Simulation summary

Task: estimate the RPBE + dilute-defect thermodynamics result for Ptᵢ in PtAl [P2₁3, cubic] (interstitial void site, not a split interstitial, lowest-energy configuration found) (remark: not checked against measurements).
Answer: Arrhenius formation energy at 300 °C at exact stoichiometry 3.69 eV, E_f^eff (300 °C, 0.2 at.% excess Al) 4.77 eV and E_f^eff (300 °C, 0.2 at.% excess Pt) 2.99 eV